Computed values

Compound; Symmetry; System; Functional; Remark; Average electron effective mass [m_e]; experiment
MgCd2Zn3O6; P3m1; +2% biaxial strain in the (0001) plane, other dimensions held; PBE+D3(BJ); -; 0.12; -
RbCdGeAs2; P-1; -3.6% uniaxial strain along [100], other dimensions held; PBE; -; 0.38; -
AlB3N3P; Cm; +3% biaxial strain in the (001) plane; PBEsol; doubtful; 0.92; -
ScInGa2O6; P-3m1; +4.5% shear strain between [0001] and [1-100]; PBE; -; 0.28; -
HfSn2S5Se; P3m1; -; LDA; -; 0.48; -
rorisite (CaFCl); P4/nmm; +3.6% biaxial strain in the (100) plane; PBE; -; 0.78; -
LiInCo4Se8; F-43m; -; r2SCAN; -; 0.33; -
ScYAlN3; I4mm; -; mBJ; -; 0.37; -
TiO2(B); -; +3% biaxial strain in the (001) plane, other dimensions held; GFN1-xTB (tight binding); doubtful; 2.88; unstrained TiO2 (anatase, I41/amd): electron mass = 1 m_e (smallest effective mass, slightly oxygen-deficient)
ordered Si0.25Ge0.75O2; C2; +1% uniaxial strain along [010]; PBE; -; 0.50; -
Ga3Sb2P5; R3m; -; PBE; doubtful: the gap is so narrow that the bands may be inverted; 0.20; -
Mg2CdZnO4; Pmm2; -; r2SCAN; -; 0.27; -
Sc5AlN6; P31m; on the lattice of Ga5AlN6; r2SCAN; -; 1.00; -
Na2LiS3; Amm2; +1% biaxial strain in the (001) plane; RPBE; -; 0.36; -
HfSiO4; P-3m1; -; PBE; -; 0.79; -
rhombohedral BaTiO3; -; -1.2% biaxial strain in the (0001) plane; GLLB-SC; -; 1.33; unstrained BaTiO3 (phase not stated): electron mass = 10 m_e (smallest effective mass, slightly oxygen-deficient)
MgSO4; Cmcm; -1% biaxial strain in the (001) plane; LAK; -; 0.48; -
InGa3Al2N6; P3m1; -; revPBE+D3(BJ); -; 0.19; -
marcasite-type RuAs2; -; -1.5% uniaxial strain along [010]; PBE; -; 0.72; -
ZrSi2N4; Pm; -2.4% uniaxial strain along [010]; LDA; doubtful: the k-points may have missed a band edge, or a crossing of bands; 1.11; -
Pb2ZrSnO6; P4/mmm; at 4 GPa; TPSS; -; 0.27; -
Bi2FeAlO6; Pmm2; +1% biaxial strain in the (001) plane; r²SCAN+rVV10; "not the ground state; doubtful"; 2.74; -
ordered Mg0.25Cd0.75Se; Amm2; on the lattice of MgCd3S4; PBE; -; 0.11; -
ordered KCl0.5Br0.5; P4mm; -; PBE; -; 0.37; -